First-principles data

- hydroxylated m-ZrO2(-111) at a bridging OH coverage of 4.5 nm⁻², C atom (bonded to 3 H and N; one of 2 alike) of intact adsorbed SiMe3(NMe2), surface coverage 0.75 nm⁻²: r2SCAN ΔSCF on r2SCAN+rVV10 geometries (remark: not checked against measurements; a bond of the surface opens) core-level C 1s binding-energy shift (relative to C bonded to 3 H and N in gaseous SiMe3(NMe2)) -1.11 eV, initial-state part of the C 1s shift (relative to C bonded to 3 H and N in gaseous SiMe3(NMe2)) 0.22 eV, final-state (screening) part of the C 1s shift (relative to C bonded to 3 H and N in gaseous SiMe3(NMe2)) -1.33 eV
- O vacancy with added N near the amorphous Al2O3/amorphous InGa3Zn2O8 interface, 0.7 Å from interface 1 on the amorphous Al2O3 side: r²SCAN (remark: one site in one model; a lower structure may be missing; includes a wider rearrangement of the stack; not checked against measurements) binding energy (positive if bound) relative to a free N atom (Fermi level at the VBM of amorphous InGa3Zn2O8) 1.14 eV, binding energy (positive if bound) relative to a free N atom (Fermi level at mid-gap of amorphous InGa3Zn2O8) 1.99 eV